Simulation summary

Formula, Symmetry, Method, Remark, Result
orthorhombic Ca2Pd2In intermetallic, Cmmm, r²SCAN, -, states at the Fermi level per eV per atom of its element (Ca 3d) 0.28; states at the Fermi level per eV per atom of its element (Pd 4d) 0.16; states at the Fermi level per eV per atom of its element (In 5s) 0.065; states at the Fermi level per eV per atom of its element (In 5p) 0.71
CuMnP2O7, C2, r2SCAN+U, -, mean Bader basin volume (Cu) 10.2 Å³; mean Bader basin volume (Mn) 10.4 Å³; mean Bader basin volume (P) 2.7 Å³; mean Bader basin volume (O) 13.8 Å³
tetragonal SmRu4Sn6 intermetallic, I-42m, r²SCAN, -, shear modulus 63.7 GPa; Young's modulus 164 GPa; Poisson ratio 0.29; density 9.06 g/cm³; hydrostatic bulk modulus 130 GPa; universal anisotropy index 0.05
Ca2Pt4GaAl3, P-4m2, r²SCAN, elastically unstable, elastic constant (C11) 126 GPa; elastic constant (C12) 80.5 GPa; elastic constant (C13) 117 GPa; elastic constant (C33) 145 GPa; elastic constant (C44) 34.1 GPa; elastic constant (C66) -17.3 GPa